Simulation summary

vdW-DF-cx run on TaTe3 (P2_1/m), neutral Ta interstitial, Ta-rich limit, 32-atom supercell (remark: doubtful: it includes the strain energy of another functional's geometry) finished: formation energy = 1.3 eV
r2SCAN+SOC run on Sn5TeSe5 (P-1), neutral Se on the Sn site (site 1 of 3), 33-atom supercell, referenced to the pure elements (remark: doubtful: it includes the strain energy of another functional's geometry) finished: formation energy = 1.0 eV
WC run on La2ZrRh4Sb3 (P-4m2), neutral Zr-on-Rh antisite (site 3 of 3), 30-atom cell, from the pure elements (remark: doubtful: it includes the strain energy of another functional's geometry) finished: formation energy = 2.9 eV
optB88-vdW run on WFeO4Cl (P4/nmm), neutral Cl interstitial, 28-atom supercell, referenced to the pure elements (remark: not the ground state; doubtful: it includes the strain energy of another functional's geometry) finished: formation energy = 1.4 eV
DFT (r2SCAN) run on Ge7Si4C (Cm), neutral Si on the Ge site (site 4 of 7), 36-atom supercell, referenced to the pure elements finished: formation energy = -0.3 eV
hybrid DFT (HSE06) run on In6NP4As (R3), neutral As on the In site (site 1 of 4), 24-atom supercell, referenced to the pure elements (remark: doubtful: it includes the strain energy of another functional's geometry) finished: formation energy = 2.1 eV
PET-OMat-S (machine-learned potential) run on Ge3Si2 (I-4m2), neutral Ge-on-Si antisite (site 1 of 2), 30-atom cell, Si-rich finished: formation energy = -0.1 eV
hybrid DFT (HSE06) run on LuH2O2Cl (P2_1/m), neutral vacant O site (site 1 of 2), 24-atom supercell, referenced to the pure elements finished: formation energy = 4.3 eV